We ran B2GP-PLYP-D3(BJ)//ωB97X-D3(BJ) on gaseous IrI (name: iridium monoiodide) (remark: not checked against measurements; includes a large, rough spin-orbit shift; spin-contaminated; probably a little low, as the bonds to iodine come out too short) and found that its vertical electron affinity is 1.64 eV.
We ran ωB97M-V//ωB97X-D3(BJ) on gaseous C6F12O (name: perfluoro(2-methyl-3-pentanone)) (remark: not checked against measurements) and found that its vertical electron affinity is 0.95 eV and its vertical detachment energy of the anion is 2.37 eV.